Calculated properties

Compound & Symmetry & Case & Functional & Remark & Result \\
\hline
gaseous Si(nPr)(OMe)3 & - & name: trimethoxy(propyl)silane & binary-encounter-Bethe (BEB) theory on Hartree-Fock orbitals with an ωB97M-V threshold & not checked against measurements & maximum total ionisation cross section by electron impact 22.9 Å²; E(σ_max) for electron-impact ionization 82 eV \\
aluminum nitride (AlN) & P63mc & WZ, (10-10)[0001] shear loading, other σ_ij = 0 & r²SCAN & - & normal strain ε_n across the shear plane at γ = 1.4% 0.0 %; normal strain ε_n across the shear plane at γ = 3.5% -0.1 %; normal strain ε_n across the shear plane at γ = 7% -0.3 %; normal strain ε_n across the shear plane at γ = 10.5% -0.6 %; normal strain ε_n across the shear plane at γ = 14% -1.1 %; normal strain ε_n across the shear plane at γ = 17.5% -1.7 % \\
hydroxylated β-Ga2O3(010), with 5.8 terminal OH and 5.8 bridging OH per nm² & - & surface O atom (bonded to 2 Ga, and to Ga of the adsorbate; 1.7 Å below the adsorbate-free surface's top heavy atom) beside the adsorbed product of the step O-H* + GaMe3 → O-GaMe2* + CH4, coverage 0.73 per nm² & PBEsol ΔSCF on r2SCAN+rVV10 geometries & its lab check passed, but had no case like this; the product may have lower forms & E_B(O 1s) (adsorbate-free surface E_vac = 0, calibrated to one experimental line) 536.00 eV; O 1s chemical shift referenced to the substrate's own O 1s line 0.23 eV \\
Si27C18O45H54 supercell representing low-k OSG (SiCOH) with 2 terminal methyls per 3 Si & - & one HF molecule, closest guest–host pair H···H at 1.87 Å, in one cell's bottleneck centred 2.19 Å from the nearest atom of the glass without the guest & r2SCAN on r2SCAN+rVV10 geometries & not checked against measurements; the glass is a bond-switching model; a lower path may be missing & bottleneck energy of the easiest permeation path through the glass, relative to the permeant in vacuum -0.12 eV; bottleneck energy of the easiest diffusion path through the glass, relative to the most stable site 0.33 eV \\
gaseous Si(OH)2(OMe) & - & name: dihydroxo(methoxo)silicon & binary-encounter-Bethe (BEB) theory on Hartree-Fock orbitals with an ωB97M-V threshold & not checked against measurements & total cross section for ionization by electron impact at 8 eV 0.0147 Å²; total cross section for ionization by electron impact at 10 eV 0.255 Å²; total cross section for ionization by electron impact at 12 eV 0.476 Å²; total cross section for ionization by electron impact at 15 eV 1.03 Å²; total cross section for ionization by electron impact at 20 eV 2.81 Å²; total cross section for ionization by electron impact at 30 eV 6.06 Å² \\
bare α-Al2O3(0001) & - & surface Al atom (bonded to 3 O, and to O of the adsorbate; 0.3 Å above the adsorbate-free surface's top heavy atom) beside intact adsorbed H2O, coverage 0.73 per nm² & PBEsol ΔSCF on r2SCAN+rVV10 geometries & - & Al 2p3/2 chemical shift referenced to the substrate's own Al 2p3/2 line 0.21 eV \\
Pt(001)/P4mm-PbTiO3(001)/Pt(001) junction in short circuit & - & 17 cation planes thick, ending in TiO2, fcc Pt strained to fit the film, abrupt single-domain model, with Hf in place of all the outermost cations at its top interface, polarized away from the top interface & PBEsol with a finer k-mesh on r2SCAN+rVV10 geometries & the same calculation in HSE06 missed its lab check & electron Schottky barrier height with polarization pointing away from the interface 0.44 eV; Φ_n (P pointing toward the interface) 0.34 eV; hole Schottky barrier height with polarization pointing away from the interface 1.26 eV; hole Schottky barrier height with polarization pointing toward the interface 1.36 eV \\
one Au atom on free-standing monolayer 1H-MoS2 with Re in place of one Mo & - & where it lands, in a periodic sheet of 81 atoms & r2SCAN+rVV10 & - & HOMO energy relative to the vacuum level on the atom's side -5.05 eV; lowest unoccupied molecular orbital (LUMO) energy with respect to the vacuum on the atom's side of the sheet -4.58 eV \\
rutile modification of TiO2 & - & (101) film strained 25% of the way to the lattice of SnO2, space group P1, the ideal rutile cell's axes & r2SCAN+rVV10 & not checked against measurements; its symmetry isn't settled; from finite fields, so perhaps 2-3% low & electronic contribution to the permittivity along a 6.24; high-frequency relative permittivity ε_∞ in the b direction 6.21; ε_∞ along c 7.61 \\
L21 ScPt2In & - & r2SCAN lattice parameters and atomic positions & PBEsol + Boltzmann transport with a constant mean free path & not checked against measurements; the lattice has imaginary phonons at 295 K in one or more functionals & orbital contribution to the transverse MR ratio (3-axis avg., B·λ = 100 T·nm) 1.2 %; orbital contribution to the transverse MR ratio (3-axis avg., B·λ = 1000 T·nm) 32 %; longitudinal orbital MR ratio [ρ(B) − ρ(0)]/ρ(0) at Bℓ = 100 T nm, three-axis mean 0.38 %; longitudinal orbital MR ratio [ρ(B) − ρ(0)]/ρ(0) at Bℓ = 1000 T nm, three-axis mean 9.0 % \\
hydroxylated α-cristobalite SiO2(101) (single silanols, 4.9 OH/nm²) & - & Si atom (in H3OSi; bonded to 2 H and O, and to O of the surface) of the adsorbed product of the step O-SiH2I* + H2O → O-SiH2(OH)* + HI (earlier: SiH2I2 binds at O-H and loses I as HI), adsorbed at an areal density of 0.61/nm² & HSE06 ΔSCF on r2SCAN+rVV10 geometries & not checked against measurements; the product may have lower forms & Si 2p3/2 binding energy minus that of Si coordinated by 2 H and 2 I in gas-phase SiH2I2 -0.20 eV \\
wurtzite Al0.67Sc0.33N with Ga on 16.7% of the cation sites & - & (0001) film at -3% biaxial strain, one quasi-random Al24Sc16Ga8N48 cell, lowest unconstrained path found for polarization reversal in 48 formula units & HSE06 on r2SCAN+rVV10 geometries & not checked against measurements & ferroelectric switching barrier 73.0 meV per formula unit \\
the reaction CH2CCCHCHCHCC* → CH2CCCHCHCH* + C2* on Al/Ir-terminated IrAl(110) & - & - & harmonic transition-state theory on RPBE//rev-vdW-DF2 & - & log10 k_f(200 °C) in s⁻¹ -0.5; log10 k_f(300 °C) in s⁻¹ 1.8; log10 k_f(400 °C) in s⁻¹ 3.4; base-10 logarithm of the per-site reverse rate constant in s⁻¹ at 300 °C and unit coverages 2.7 \\
CrB-type HfAl & Cmcm & (101) single crystal, transport along [10-1], fully diffuse surface scattering (p = 0) & r2SCAN + a Boltzmann size-effect model & not checked against measurements; its bulk resistivity comes from a calculation that missed its lab check & 295 K resistivity of a square nanowire, 5 nm × 5 nm cross-section 62.4 μΩ·cm; 295 K resistivity of a square nanowire, 10 nm × 10 nm cross-section 44.5 μΩ·cm; 295 K resistivity of a square nanowire, 20 nm × 20 nm cross-section 35.9 μΩ·cm \\
monoclinic hafnium dioxide & P21/c & Hf_i, charge +4, atom: Hf with 7 O at 1.97 to 2.43 Å and 1 Hf at 2.67 Å, part of the defect & PBEsol ΔSCF on r2SCAN geometries & such values missed their lab check, which had only other elements; the frozen core may make Hf's shifts 10 to 20% too large & Hf 4f BE shift vs. pristine crystal 0.57 eV \\
reaction cyclo[CCHCHCHCH]* → CHCHCHCCH* on Si-terminated MnP-type RhSi(011) (axes b < a < c) & - & - & harmonic transition-state theory on optB88-vdW//rev-vdW-DF2 & the same calculation in rev-vdW-DF2 missed its lab check on barriers & log10 k_f(200 °C) in s⁻¹ -1.6; log10 k_f(300 °C) in s⁻¹ 0.9; log10 k_f(400 °C) in s⁻¹ 2.7; log10(k_−1/s⁻¹), reverse step, T = 300 °C 6.5 \\
gaseous Bi(NMe2) & - & name: (dimethylamido)bismuth & CCSD(T)//ωB97X-D3(BJ) & not checked against measurements & vertical photodetachment energy of the anion 1.06 eV \\
decomposition of adsorbed Ir(CO)2 to adsorbed Ir(CO) and adsorbed CO on the Ir(111) surface & - & - & r2SCAN+rVV10//rev-vdW-DF2 & the same calculation in rev-vdW-DF2 missed its lab check & E_a from the adsorbed reactant 0.22 eV \\
gaseous TaHF2 & - & name: difluorohydridotantalum & CCSD(T)//ωB97X-D3(BJ) & not checked against measurements; a ground state's spin is unsure & ionisation energy (vertical) 8.41 eV; adiabatic IP 8.16 eV; vertical first electron affinity 0.92 eV; adiabatic electron affinity 0.96 eV \\
diplatinum silicide (Pt2Si) & I4/mmm & V_Si & r²SCAN & this method missed its lab check on diffusion in compounds & effective energy of formation of the defect at 300 °C, stoichiometric crystal 1.16 eV \\
the gas-phase insertion TaCl5 + SiH2 → Ta(SiH2Cl)Cl4 & - & - & ωB97X-D3(BJ) & - & reacting Ta-Cl bond length in reactant 1 2.27 angstrom; Mayer bond order of the reacting Ta-Cl bond in the first reactant 1.22; q(Ta) (Hirshfeld, reactant 1) 0.61 e \\
zinc-blende indium(III) arsenide & F-43m & Gd_In & DD-RSH-CAM & this method missed its lab check & only stable charge state q 0.00 e \\
amorphous InGaZnO4 & - & O atom (bonded to 1 In and 3 Zn; 2.57 Å from the defect) at an O vacancy holding two H (charge 0; as two H on metals; the missing O was bonded to 2 In, 1 Ga and 1 Zn; nearest metals Ga at 2.1 Å, In at 2.2 Å, Zn at 2.3 Å, In at 2.5 Å and Zn at 3.2 Å) & r²SCAN & not checked against measurements; a learned potential made the glass; with the core hole its sign may differ & O 1s binding energy shift without final-state effects, relative to the O average in the defect-free film 0.04 eV; initial-state O 1s core-level shift (CLS) from the same atom's binding energy in the pristine structure 0.09 eV \\
gaseous SiCp & - & name: (cyclopentadienyl)silicon & B2GP-PLYP-D3(BJ)//ωB97X-D3(BJ) & not checked against measurements & ionisation energy (vertical) 5.84 eV; adiabatic IP 4.94 eV \\
reaction Ru(cymene)(tmm)* + O* → Ru(CH2C(CH)CH2)(cymene)* + OH* on Ru(0001) & - & cymene: p-cymene, tmm: trimethylenemethane & harmonic transition-state theory on rev-vdW-DF2 & this method missed its lab check on barriers & log10(k_f/s⁻¹) at 200 °C, per site at unit coverages 0.6; log10(k_f/s⁻¹) at 300 °C, per site at unit coverages 2.8; log10(k_f/s⁻¹) at 400 °C, per site at unit coverages 4.4; base-10 logarithm of the per-site reverse rate constant in s⁻¹ at 300 °C and unit coverages -16.4 \\
dimerized Si(100)-(2×1) with one terminal Si-F bond per dimer atom & - & etch step (*Si)SiF3 + HCl(g) → *SiH + SiClF3(g) (HCl breaking the last Si-Si back bond; once the site has reacted with 2 F2), computational cell spanning 1.18 nm² in the surface plane & HSE06-D3(BJ)//r2SCAN+rVV10 & r2SCAN+rVV10 missed its lab check on barriers & reaction barrier measured from the adsorbed initial state 1.82 eV; transition-state energy relative to the separated reactants 1.68 eV; overall activation barrier including desorption (largest uphill energy difference from any state to a later one) 1.82 eV \\
PdAsSe & P213 & r2SCAN structure & GGA-PBEsol & - & ballistic conductance per unit area across the (001) plane 0.438 ×10¹⁵ S/m²; ballistic conductance per unit area across the (110) plane 0.439 ×10¹⁵ S/m²; ballistic conductance per unit area across the (111) plane 0.452 ×10¹⁵ S/m² \\
ordered Hf0.5Zr0.5O2 & Cmmm & Cr_Hf & r2SCAN with HSE06 band edges & less sure for a partly filled d or f shell; the host's gap may be too narrow; this method missed its lab check & E(+/2+) - E_VBM 0.76 eV; E_CBM - E(+/2+) 4.54 eV; E(0/+) - E_VBM 1.13 eV; E_CBM - E(0/+) 4.17 eV; E(−/0) - E_VBM 1.63 eV; E_CBM - E(−/0) 3.67 eV \\
amorphous In-Ga-Zn oxide (In:Ga:Zn = 1:3:6) & - & Zn atom (with a share of the trapped electrons; neighbours O at 1.97, 2.04 and 2.07 Å; nearest metal Zn at 2.50 Å; 3.55 Å from the defect) at interstitial H (charge -1; as a hydroxyl; nearest metals Ga at 2.3 Å, Zn at 2.4 Å, Zn at 2.5 Å, Zn at 2.6 Å and Zn at 2.6 Å) & r²SCAN & not checked against measurements; a learned potential made the glass; metals trap two of the electrons, and in HSE06 such forms are almost never as stable as charge +1; includes a lasting rearrangement of the glass; without the cell's charged background, about 0.2 eV higher per unit of positive charge; with the core hole its sign may differ & Zn 1s binding energy shift without final-state effects, relative to the Zn average in the defect-free film 0.70 eV; initial-state Zn 1s core-level shift (CLS) from the same atom's binding energy in the pristine structure 0.57 eV \\
BPSG with an atomic ratio B:P:Si = 3:2:14 (modeled as Si28B6P4O75) & - & one H2 molecule, at the bottleneck in one glass model, encircled by 4 Si, 1 B, 2 P and 7 O atoms, centred 1.96 Å from the closest atom of the undistorted host, tightest contact 2.35 Å from guest H to host O & transition-state theory on r2SCAN+rVV10 & not checked against measurements; the glass is a bond-switching model; uncertain by an order of magnitude or more; a real film may be far more permeable & log10 P at 25 °C for that cell (dilute-gas permeability P in mol/(m·s·Pa)) -23.1; log10 P at 200 °C for that cell (dilute-gas permeability P in mol/(m·s·Pa)) -19.4; log10 P at 400 °C for that cell (dilute-gas permeability P in mol/(m·s·Pa)) -17.6; log10 P at 900 °C for that cell (dilute-gas permeability P in mol/(m·s·Pa)) -15.6 \\
a-In-Ga-O (cation ratio In:Ga = 1:1) & - & O atom (bonded to 1 In and 2 Ga; to 2 In and 2 Ga without the defect; 2.54 Å from the defect) at an O vacancy (charge +2; the missing O was bonded to 1 In and 3 Ga; nearest metals In at 2.0 Å, Ga at 2.3 Å, Ga at 2.5 Å, Ga at 2.6 Å and Ga at 2.9 Å) & HSE06 on r2SCAN geometries & such values missed their lab check; a learned potential made the glass & ¹⁷O quadrupolar coupling constant C_Q -3.98 MHz \\
a-Al2O3/bixbyite In2O3(001) & - & O atom (bonded to 4 In at 2.13 to 2.23 Å; 7.5 Å into the bixbyite In2O3 from the interface) in a stack & HSE & one small model of the interface & ground-state intrinsic atomic orbital (IAO) charge on the oxygen atom -0.81 e \\